Calculations on the (111) face of MnBi in P4/nmm with r2SCAN+rVV10 (remark: perhaps lowered by a distortion) yield a surface formation energy of 0.3 J/m2.